DFT results

PBE gives the (1 0 0) surface plane of Nb2CN (No. 44) (slab thickness = 7.5 Å) a mean distance to the nearest neighbour of 2.140 Å, a distance between the film's outermost nuclei of 5.798 Å and a shortest distance between two atoms of 2.019 Å.
PBE gives the (1 0 1) surface plane of CaCo2As2 (No. 139) (slab thickness = 11.2 Å) a mean distance to the nearest neighbour of 2.417 Å, a distance between the film's outermost nuclei of 10.33 Å and a shortest distance between two atoms of 2.218 Å.